DFT results

Within transition-state theory on ωB97M-V//PBE0-D3(BJ), the gas-phase reaction Y(OMe)3 → YH(OMe)2 + HCHO (remark: not checked against measurements; the saddle lies below the separated products) is found to have a log10 of the high-pressure-limit rate constant in s⁻¹ at 200 °C of -10.6, a log10 of the high-pressure-limit rate constant in s⁻¹ at 300 °C of -5.5 and a log10 of the high-pressure-limit rate constant in s⁻¹ at 400 °C of -1.9.
the gas-phase reaction SnH3Ph → SnH2 + C6H6 was studied in transition-state theory on PBE0-D3(BJ) (remark: not checked against measurements), where its log10 of the high-pressure-limit rate constant in s⁻¹ at 200 °C equals -9.3, its log10 of the high-pressure-limit rate constant in s⁻¹ at 300 °C equals -5.3 and its log10 of the high-pressure-limit rate constant in s⁻¹ at 400 °C equals -2.5.